Ru in P63/mmc, interstitial S, under 1 bar each of H2S and H2, if no compound forms
functional: RPBE on rescaled r2SCAN geometries
remark: not checked against measurements; the small cell strains the interstitial, raising its energy
log10 of the sulfur solubility (atoms per host atom) at 100 °C: -58.8
log10 of the sulfur solubility (atoms per host atom) at 400 °C: -34.0
log10 of the sulfur solubility (atoms per host atom) at 800 °C: -22.4

Ni in Fm-3m, interstitial S, ferromagnetic, under 1 bar of S2, if no compound forms
functional: r2SCAN on rescaled RPBE geometries
remark: not checked against measurements; this functional tends to overestimate metals' moments
log10 of the sulfur solubility (atoms per host atom) at 100 °C: -31.2
log10 of the sulfur solubility (atoms per host atom) at 400 °C: -19.7
log10 of the sulfur solubility (atoms per host atom) at 800 °C: -14.2